Computed values

bare W(110) versus amorphous SiO2 with 4.1 OH per nm², initial uptake of (cyclopentadienyl)trimethoxohafnium after the inhibitor aniline (100 Pa; a full layer wherever it stays), precursor at 10 Pa by transition-state theory on r2SCAN+rVV10 (no better than guessing on published processes) (remark: this method missed its lab check on sticking probabilities; first steps on ideal surfaces, not a film's selectivity; one patch of a glass that a learned potential made; the slab has a lower form; this approach missed its lab check on selectivity; uptake on W(110) is rough) => log10 of the uptake rate on W(110) over that on SiO2 (150 °C) -3.1, log10 of the uptake rate on W(110) over that on SiO2 (250 °C) -4.7, log10 of the uptake rate on W(110) over that on SiO2 (350 °C) -5.2